Simulation summary

Calculations on an isolated Zn adatom on Cu(110) with transition-state theory on PBEsol with r2SCAN+rVV10's prefactor (remark: the same calculation in r2SCAN+rVV10 missed its lab check on barriers) yield an adatom hop rate per path along the easy diffusion direction at 25 °C of 8.8e+07 s⁻¹, an adatom hop rate per path along the easy diffusion direction at 100 °C of 6.8e+08 s⁻¹, an adatom hop rate per path along the easy diffusion direction at 250 °C of 6.9e+09 s⁻¹ and an adatom hop rate per path along the easy diffusion direction at 400 °C of 2.5e+10 s⁻¹. With transition-state theory on PBEsol, we obtain for W/Pd(2 ML)/Ru(0001) (single adatom, pseudomorphic film) (remark: not checked against measurements; the added element's arrangement is assumed; the prefactor is assumed, and may be tenfold off; only a scale, as the barrier is under 3 kT) an adatom hop rate per path along the easy diffusion direction at 250 °C of 1.2e+12 s⁻¹ and an adatom hop rate per path along the easy diffusion direction at 400 °C of 2.5e+12 s⁻¹. Calculations on a single Bi adatom on Si(100)-(2×1), with one Cl on each dimer atom with transition-state theory on HSE06//r2SCAN+rVV10 with r2SCAN+rVV10's prefactor (remark: the same calculation in r2SCAN+rVV10 missed its lab check on barriers; the adatom is metastable, as it's lower once it enters or rearranges the surface; only a scale, as the barrier is under 3 kT) yield an adatom hop rate per path along the easy diffusion direction at 25 °C of 3.3e+11 s⁻¹, an adatom hop rate per path along the easy diffusion direction at 100 °C of 3.4e+11 s⁻¹, an adatom hop rate per path along the easy diffusion direction at 250 °C of 3.4e+11 s⁻¹ and an adatom hop rate per path along the easy diffusion direction at 400 °C of 3.5e+11 s⁻¹. With transition-state theory on r2SCAN+rVV10, we obtain for an isolated Ir adatom on Ag(100) (remark: this method missed its lab check on barriers; functionals disagree on its spin) an adatom hop rate per path along the easy diffusion direction at 25 °C of 2.1e-06 s⁻¹, an adatom hop rate per path along the easy diffusion direction at 100 °C of 0.0097 s⁻¹, an adatom hop rate per path along the easy diffusion direction at 250 °C of 140 s⁻¹ and an adatom hop rate per path along the easy diffusion direction at 400 °C of 29000 s⁻¹. With transition-state theory on PBEsol, we obtain for an isolated Zn adatom on Zr(0001) (remark: the same calculation in r2SCAN+rVV10 missed its lab check on barriers; only a scale, as the barrier is under 3 kT) an adatom hop rate per path along the easy diffusion direction at 250 °C of 1.8e+11 s⁻¹ and an adatom hop rate per path along the easy diffusion direction at 400 °C of 3.2e+11 s⁻¹. With transition-state theory on RPBE with r2SCAN+rVV10's prefactor, we obtain for an isolated V adatom on Ir(111) (remark: the same calculation in r2SCAN+rVV10 missed its lab check on barriers) an adatom hop rate per path along the easy diffusion direction at 25 °C of 36000 s⁻¹, an adatom hop rate per path along the easy diffusion direction at 100 °C of 1.6e+06 s⁻¹, an adatom hop rate per path along the easy diffusion direction at 250 °C of 1.3e+08 s⁻¹ and an adatom hop rate per path along the easy diffusion direction at 400 °C of 1.4e+09 s⁻¹. Calculations on a single tungsten adatom on Mo(110) whose surface layer is a quarter Pt with transition-state theory on r2SCAN+rVV10 (remark: not checked against measurements; the added element's arrangement is assumed) yield an adatom hop rate per path along the easy diffusion direction at 25 °C of 1.4e-08 s⁻¹, an adatom hop rate per path along the easy diffusion direction at 100 °C of 0.00016 s⁻¹, an adatom hop rate per path along the easy diffusion direction at 250 °C of 6.7 s⁻¹ and an adatom hop rate per path along the easy diffusion direction at 400 °C of 2400 s⁻¹. With transition-state theory on r2SCAN+rVV10 with PBEsol's prefactor, we obtain for a single Ta adatom on Rh(111) (remark: this method missed its lab check on barriers; the slab's magnetism may be an artefact) an adatom hop rate per path along the easy diffusion direction at 25 °C of 210000 s⁻¹, an adatom hop rate per path along the easy diffusion direction at 100 °C of 5.4e+06 s⁻¹, an adatom hop rate per path along the easy diffusion direction at 250 °C of 2.2e+08 s⁻¹ and an adatom hop rate per path along the easy diffusion direction at 400 °C of 1.7e+09 s⁻¹. With transition-state theory on PBEsol with r2SCAN+rVV10's prefactor, we obtain for a single Nb adatom on monolayer MoTe2 (remark: the same calculation in r2SCAN+rVV10 missed its lab check on barriers; a closer site of lower spin may have been missed; the adatom is metastable, as it's lower once it enters or rearranges the surface) an adatom hop rate per path along the easy diffusion direction at 25 °C of 79 s⁻¹, an adatom hop rate per path along the easy diffusion direction at 100 °C of 13000 s⁻¹, an adatom hop rate per path along the easy diffusion direction at 250 °C of 4.1e+06 s⁻¹ and an adatom hop rate per path along the easy diffusion direction at 400 °C of 1e+08 s⁻¹. With transition-state theory on r2SCAN+rVV10 with PBEsol's prefactor, we obtain for a single Ti adatom on V(110) (remark: this method missed its lab check on barriers; the slab's magnetism may be an artefact; only a scale, as the barrier is under 3 kT) an adatom hop rate per path along the easy diffusion direction at 25 °C of 2.6e+11 s⁻¹, an adatom hop rate per path along the easy diffusion direction at 100 °C of 4.5e+11 s⁻¹, an adatom hop rate per path along the easy diffusion direction at 250 °C of 8.2e+11 s⁻¹ and an adatom hop rate per path along the easy diffusion direction at 400 °C of 1.2e+12 s⁻¹. Calculations on a Ga adatom on bare InAs(110) with transition-state theory on PBEsol with r2SCAN+rVV10's prefactor (remark: the same calculation in r2SCAN+rVV10 missed its lab check on barriers) yield an adatom hop rate per path along the easy diffusion direction at 25 °C of 790000 s⁻¹, an adatom hop rate per path along the easy diffusion direction at 100 °C of 1.5e+07 s⁻¹, an adatom hop rate per path along the easy diffusion direction at 250 °C of 4.2e+08 s⁻¹ and an adatom hop rate per path along the easy diffusion direction at 400 °C of 2.7e+09 s⁻¹. With transition-state theory on r2SCAN+rVV10, we obtain for an isolated O adatom on Os(0001) (remark: this method missed its lab check on barriers) an adatom hop rate per path along the easy diffusion direction at 25 °C of 0.21 s⁻¹, an adatom hop rate per path along the easy diffusion direction at 100 °C of 120 s⁻¹, an adatom hop rate per path along the easy diffusion direction at 250 °C of 170000 s⁻¹ and an adatom hop rate per path along the easy diffusion direction at 400 °C of 9.5e+06 s⁻¹. Calculations on an isolated W adatom on Pd(100) with transition-state theory on r2SCAN+rVV10 with PBEsol's prefactor (remark: this method missed its lab check on barriers; the adatom is metastable, as it's lower once it enters or rearranges the surface; the slab's magnetism may be an artefact) yield an adatom hop rate per path along the easy diffusion direction at 25 °C of 3.6e-25 s⁻¹, an adatom hop rate per path along the easy diffusion direction at 100 °C of 1e-17 s⁻¹, an adatom hop rate per path along the easy diffusion direction at 250 °C of 3e-09 s⁻¹ and an adatom hop rate per path along the easy diffusion direction at 400 °C of 0.00015 s⁻¹. With transition-state theory on PBEsol with r2SCAN+rVV10's prefactor, we obtain for a single Ni atom adsorbed on Pt(111) at a biaxial strain of −3% (remark: not checked against measurements) an adatom hop rate per path along the easy diffusion direction at 25 °C of 7e+08 s⁻¹, an adatom hop rate per path along the easy diffusion direction at 100 °C of 3.8e+09 s⁻¹, an adatom hop rate per path along the easy diffusion direction at 250 °C of 2.6e+10 s⁻¹ and an adatom hop rate per path along the easy diffusion direction at 400 °C of 7.5e+10 s⁻¹. With transition-state theory on RPBE with r2SCAN+rVV10's prefactor, we obtain for a single Co adatom on Au(100) (remark: the same calculation in r2SCAN+rVV10 missed its lab check on barriers) an adatom hop rate per path along the easy diffusion direction at 25 °C of 0.0031 s⁻¹, an adatom hop rate per path along the easy diffusion direction at 100 °C of 3.5 s⁻¹, an adatom hop rate per path along the easy diffusion direction at 250 °C of 10000 s⁻¹ and an adatom hop rate per path along the easy diffusion direction at 400 °C of 880000 s⁻¹. Calculations on a lone Sn adatom on an octahedrally coordinated (1T) PtSe₂ monolayer with transition-state theory on PBEsol with r2SCAN+rVV10's prefactor (remark: the same calculation in r2SCAN+rVV10 missed its lab check on barriers) yield an adatom hop rate per path along the easy diffusion direction at 25 °C of 7.4e+08 s⁻¹, an adatom hop rate per path along the easy diffusion direction at 100 °C of 3.6e+09 s⁻¹, an adatom hop rate per path along the easy diffusion direction at 250 °C of 2.2e+10 s⁻¹ and an adatom hop rate per path along the easy diffusion direction at 400 °C of 5.9e+10 s⁻¹.